ZrSiO4 (I41/amd), interstitial Pd, in the growth that favours it most, with chemical potentials relative to the elements of 0 eV for Pd | r2SCAN with HSE06 band edges (remark: a lower state may be missing; an unsure finite-size correction; not checked against measurements) | defect formation energy at the valence band maximum (q = +4) -2.53 eV | defect formation energy at the valence band maximum (q = +3) -1.87 eV
1T-HfS2 (P-3m1), interstitial K, in the growth that favours it most, with chemical potentials relative to the elements of -1.95 eV for K | r2SCAN+rVV10 with HSE06 band edges (remark: a lower state may be missing; not converged with the cell's size; not checked against measurements) | defect formation energy at the valence band maximum (q = +1) -0.06 eV | midgap formation energy 0.86 eV